{"formula": "solid B3N9Cl6 (SMILES N#[N+]N1[B-](Cl)(Cl)N([N+]#N)[B-](Cl)(Cl)N([N+]#N)[B-]1(Cl)Cl)", "case": "molecular crystal, space group P21/c, 4 formula units per primitive cell", "xc": "PBE0-D4//rev-vdW-DF2", "remark": "the same calculation in rev-vdW-DF2 missed its lab check on differences between like compounds", "static sublimation energy (no vibrations) [kJ/mol]": 95.2, "sublimation enthalpy at 298 K [kJ/mol]": 90.3, "D4 dispersion part of the static sublimation energy [kJ/mol]": 104.4}
{"formula": "reaction Ni(tmeda)Cl2(g) + 3 Al(CH3)3(g) → NiAl(s) + 2 Al(CH3)2Cl(g) + tmeda(g) + 5 CH3(g)", "case": "tmeda: tetramethylethylenediamine", "xc": "optB88-vdW//rev-vdW-DF2", "remark": "this method missed its lab check, putting depositions too far uphill", "electronic reaction energy [eV]": 5.97, "reaction free energy with each gas at 1 bar (200 °C) [eV]": 2.65, "reaction free energy with each gas at 1 bar (300 °C) [eV]": 2.06, "reaction free energy with each gas at 1 bar (400 °C) [eV]": 1.48}
{"formula": "Ru", "sg": "P63/mmc, #194", "case": "randomly placed Co atoms on Ru sites, concentration of 12.0 per 100 lattice sites, magnetic moments initialized parallel", "xc": "r²SCAN on PBEsol geometries", "remark": "this functional tends to overestimate metals' moments", "density of states at the Fermi level [states/(eV atom)]": 0.85}
{"formula": "gas-phase ligand exchange Ru(acac)2(CO)2 + AlH3 → RuH(acac)(CO)2 + AlH2(acac)", "case": "acac: acetylacetonate", "xc": "PW6B95-D3(BJ) on a saddle from the learned potential OrbMol-v2", "remark": "not checked against measurements; DFT didn't confirm this saddle", "transition-state electronic energy relative to the separated reactants (singlet path, step 2 of 2) [kJ/mol]": -186.3}
{"formula": "Ag-substituted hexagonal MoSi2(10-11) (one Mo site, 1.7 Å below the Si-terminated surface)", "case": "silver relaxes away from the ideal site", "xc": "rev-vdW-DF2", "height of Ag above the clean surface's top atoms [Å]": -0.27, "displacement of Ag from the lattice site [Å]": 1.43, "distance from Ag to the nearest Si [Å]": 2.60, "distance from Ag to the nearest Mo [Å]": 2.99, "Bader charge of Ag [e]": -0.12, "largest displacement of a host atom [Å]": 0.45}
{"formula": "amorphous-phase GeO2", "case": "reaction Ge-O + HCl → Ge-Cl + H-O of one molecule with one Ge-O bond, product state, one 1.74 Å Ge–O bond chosen for a low-energy product, attacked Ge bonded to 4 O, leaving O bonded to 2 Ge at 136° to the reacting bond", "xc": "r²SCAN+rVV10", "remark": "a learned potential made the glass; the attacked bond doesn't fully break", "distance from the attacked Ge to the leaving O [Å]": 2.05, "distance from the attacked Ge to the molecule's Cl [Å]": 2.14, "distance from the molecule's Cl to the transferred H [Å]": 3.59, "distance from the leaving O to the transferred H [Å]": 0.99}
{"formula": "initially clean Rh(100) after adsorption of 20.9 F atoms per nm²", "case": "reaction HF(g) → F(surface) + 1/2 H2(g), 1.15 nm² slab cell", "xc": "rev-vdW-DF2//r²SCAN+rVV10", "remark": "r2SCAN+rVV10 missed its lab check; a rebuilt layer, which a real surface needn't reach; its electronic state is in doubt; r2SCAN+rVV10's magnetism here may be an artefact", "mean reaction energy (from zero up to this coverage) [eV]": 0.45}
{"formula": "amorphous Hf2Si2O5N2", "case": "one H2O molecule, at one cell's bottleneck, in a ring of 2 Hf, 4 Si, 1 N and 5 O atoms, centred 1.72 Å from the nearest atom of the undisturbed glass, closest contact H to O 1.38 Å", "xc": "r²SCAN on r²SCAN+rVV10 geometries", "remark": "not checked against measurements; a learned potential made the glass; for the intact gas, which may also react with the glass", "barrier to permeation (highest point of the easiest path through the glass, relative to the free gas) [eV]": 1.16, "barrier to diffusion (highest point of the easiest path through the glass, relative to the lowest site) [eV]": 1.80}
{"formula": "AlOs", "sg": "Pm-3m, #221", "case": "free-standing 0.8 nm diameter [110] nanowire, 16 atoms per unit cell, composition Al8Os8", "xc": "r²SCAN", "remark": "partly reconstructed from the ideal cut; magnetic here, unlike the bulk, perhaps spuriously; functionals differ widely on its moments; its moments gain little, and may vanish with more k-points", "largest atomic magnetic moment [μB]": 0.19, "lowest atomic magnetic moment (negative if opposed to the largest) [μB]": -0.04, "net sum of the atomic magnetic moments (per 16-atom cell) [μB]": 0.60}
{"formula": "LiF(100)", "case": "ligand transfer F* + NbCl5 → Cl* + NbFCl4, which hands Cl to a top Li atom (originally bonded to 5 F), 1.18 nm² slab cell", "xc": "RPBE//r²SCAN+rVV10", "remark": "not checked against measurements", "adsorption energy before reaction (negative if bound) [eV]": 0.04, "reaction energy (from the separated reactants to the separated products) [eV]": 0.19, "reaction energy (from the separated reactants to the adsorbed products, before desorption) [eV]": 0.48, "desorption energy of the gaseous product [eV]": -0.29}
{"formula": "intermediate species in the vapor-phase ligand exchange of SnCl2 with SiF4 producing SnClF and SiClF3", "case": "singlet spin state, old bonds retained alongside the new", "xc": "ωB97X-D3(BJ)", "Sn-Cl distance (bond that the reaction breaks) [Å]": 2.61, "Sn-Cl Mayer bond order (bond that the reaction breaks)": 0.49, "Si-F distance (bond that the reaction breaks) [Å]": 1.81, "Si-F Mayer bond order (bond that the reaction breaks)": 0.67, "Sn-F distance (bond that the reaction forms) [Å]": 2.16, "Sn-F Mayer bond order (bond that the reaction forms)": 0.34}
{"formula": "amorphous mixed oxide of indium, gallium and zinc in the atomic proportions 1:1:2", "case": "O atom (of a hydroxyl; neighbours Zn at 2.09 Å (which has 4 O), In at 2.16 Å (6 O), In at 2.32 Å (5 O); H at 0.995 Å; 1.0 Å from the defect) at interstitial H (charge +1; as a hydroxyl; nearest metals Zn at 2.5 Å, Zn at 2.5 Å, In at 2.7 Å, In at 2.7 Å and In at 2.7 Å), 1 eV broadening applied, energy calibrant: measured ZnO peak", "xc": "LAK with a full core hole on r²SCAN geometries", "remark": "not checked against measurements; a learned potential made the glass; includes a lasting rearrangement of the glass", "peak cross-section of the O K-edge absorption (the only peak) [Mb]": 1.42}
{"formula": "GaInZnO4", "sg": "R3m, #160", "case": "Au-on-In substitution (AuIn), ordered host, 1×10²⁰ defects per cm³ in charge state 0", "xc": "HSE06 (partly with r²SCAN force constants) + T-matrix and Boltzmann transport", "remark": "the same calculation in r2SCAN missed its lab check; the real, disordered material conducts heat much less well", "mean phonon-defect scattering rate from the force-constant change alone (0.5 THz) [ns⁻¹]": 0.015, "mean phonon-defect scattering rate from the force-constant change alone (1 THz) [ns⁻¹]": 0.22, "mean phonon-defect scattering rate from the force-constant change alone (1.5 THz) [ns⁻¹]": 1.2, "mean phonon-defect scattering rate from the force-constant change alone (2 THz) [ns⁻¹]": 2.4, "mean phonon-defect scattering rate from the force-constant change alone (3 THz) [ns⁻¹]": 35, "mean phonon-defect scattering rate from the force-constant change alone (4 THz) [ns⁻¹]": 49}
{"formula": "aqueous cleavage of the Ti-N bond of Ti(OH)3-NHTi(OH)3 (a cluster model of the oxidised surface of a nitride of Ti) by oxalic acid", "case": "3 additional explicit waters, etchant concentration 1 mol/L, via initial coordination of the entering group to the metal", "xc": "r²SCAN-D4/SMD//B3LYP-D4", "remark": "this method missed its lab check; includes the metal's uptake of water; the metal may hold too few waters; forms with a further bridge, which can be much lower, were left out", "Gibbs energy of the product complex relative to the separated reactants (25 °C) [kJ/mol]": -165.9}
{"formula": "BAs (F-43m) with S on 3.12% of the As sites (1.1×10²¹ cm⁻³)", "case": "periodic array of neutral dopants, at the undoped r2SCAN lattice, no spin-orbit coupling", "xc": "r²SCAN", "remark": "not checked against measurements", "band velocity relative to the undoped band's (corrected for the array's band folding, at the Fermi surface)": 0.94, "spectral weight kept by the unfolded band (at the Fermi surface) [%]": 85, "share of the band on S (at the Fermi surface) [%]": 7.7, "share of the band on the replaced atom before doping (at the Fermi surface) [%]": 1.7}
{"formula": "an adlayer of atomic Si on Al/Cu-terminated θ-CuAl2(101)", "case": "1.41 nm² cell", "xc": "optB88-vdW//rev-vdW-DF2", "remark": "not checked against measurements; the surface itself rearranges", "mean formation energy per adsorbate (12.8 per nm², against SiH4(g) and H2(g)) [eV]": 0.06, "mean formation energy per adsorbate (14.9 per nm², against SiH4(g) and H2(g)) [eV]": 0.07}
{"formula": "HfZrO4", "sg": "Pc", "case": "Cr on Hf's site, net spin 1 μB at charge +1 and 2 μB at charge 0", "xc": "HISS", "remark": "the host also self-traps holes; such values missed their lab check", "vertical photoionization energy (hole release from charge +1) [eV]": 2.63}
{"formula": "initially bare W(110) after adding 14.2 O per nm²", "case": "one impact of a neutral 15 eV Ar atom, incident along the normal, aimed at a point 0.1 Å from the middle of the widest gap between the top atoms, on a line that passes 1.47 Å from O 1.2 Å above the top and 1.59 Å from O 1.2 Å above the top, slab at 0 K, at the moment of the greatest force on the projectile", "xc": "r²SCAN molecular dynamics", "remark": "one trajectory, not a mean", "force on the projectile [eV/Å]": 14.3, "distance from the projectile to the nearest O atom [Å]": 2.05, "depth of the projectile (below the host's highest atom, negative above it) [Å]": -1.64, "kinetic energy of the projectile [eV]": 0.43}
{"formula": "clean Si(001)-2×1, with its top two layers of Ge", "case": "band of the rock of AsH2 bonded to Ge (one mode per cell) at the reacting site after the step AsH3(g) → AsH2* + H* (at the two atoms of one dimer (bare Ge and bare Ge)), 2.4 nm² per periodic cell", "xc": "GGA-PBEsol", "remark": "not checked against measurements; the product may have lower forms", "infrared intensity (per cell, field normal to the surface) [km/mol]": 2.8}
{"formula": "In2SSe2 quintuple layer of α-In2Se3 type (Se-In-Se-In-S from the top)", "case": "optimized from a polar initial structure, lower metal tetrahedrally and upper metal octahedrally coordinated", "xc": "PBEsol with spin-orbit coupling", "remark": "not checked against measurements; another form is lower than the polar one", "valence band maximum relative to the vacuum above (at Γ) [eV]": -6.156, "conduction band minimum relative to the vacuum above (at Γ) [eV]": -5.718}
{"formula": "Si_2O≡Si• dangling bond with added OH, near the SiO2/Si(001) interface", "case": "1.3 Å from interface 1 on the Si side", "xc": "HSE", "remark": "one site in one model; the site was built around H, so may be tight; a lower structure may be missing; its depth differs with its charge; not checked against measurements", "binding energy (positive if bound) relative to a free OH radical (charge 0 before and after) [eV]": 5.16, "binding energy (positive if bound) relative to a free OH radical (Fermi level at the VBM of Si) [eV]": 4.88, "binding energy (positive if bound) relative to a free OH radical (Fermi level at mid-gap of Si) [eV]": 5.16, "binding energy (positive if bound) relative to a free OH radical (Fermi level at the CBM of Si) [eV]": 5.16}
{"formula": "Zn replacing Al near the interface of an amorphous Al2O3 layer on amorphous InGa3Zn2O8", "case": "1.3 Å from interface 2 in a-Al2O3, coordinated by 4 O", "xc": "TASK", "remark": "one site in one model; shallow levels aren't counted; a charge may be bound only by the small cell", "stable charge with the Fermi level at the VBM of amorphous InGa3Zn2O8 [e]": 0.00, "stable charge with the Fermi level at the CBM of amorphous InGa3Zn2O8 [e]": -1}
{"formula": "perovskite CaTiO3 with 1 K at Ca sites and 1 Ta at Ti sites among 8 formula units", "case": "one special quasirandom structure, stress-free geometry, space group P1, pseudocubic a ≤ b ≤ c, mechanically clamped single domain at 0 K", "xc": "r²SCAN+rVV10 with PBEsol's Born charges and ε∞", "remark": "this method missed its lab check; the perovskite cell's tilts and polarity may come from its cation order; the cell is polar, so this may be a frozen ferroelectric's response; r2SCAN+rVV10 overestimates undoped CaTiO3's permittivity", "permittivity between fields of ±1 MV/cm (along a)": 165, "polarization induced by 1 MV/cm (along a, in the stiffer sense) [μC/cm²]": 11.26, "energy density stored at 1 MV/cm (along a, in the stiffer sense) [J/cm³]": 4.74, "polarization induced by 1 MV/cm (along a, in the softer sense) [μC/cm²]": 17.82, "energy density stored at 1 MV/cm (along a, in the softer sense) [J/cm³]": 6.62}
{"formula": "monoclinic HfO2", "sg": "P21/c", "case": "Li on Hf's site, charge -3, C1 symmetry", "xc": "HSE06 at r²SCAN's lattice", "bond length Li-O (the shortest at the defect) [Å]": 1.920}